{"formula": "an O vacancy with added H near the interface of monoclinic HfO2(001) on amorphous SiO2", "case": "0.7 Å into the monoclinic HfO2 from interface 1", "xc": "HSE", "remark": "one site in one model; a metastable level; the passivant doesn't stay bonded at the defect; a nearby site is lower; a lower state of another sort isn't counted; includes a wider rearrangement of the stack; its depth differs with its charge; this method missed its lab check", "trap level Et(+3/+2) above EV of monoclinic HfO2 [eV]": 5.10}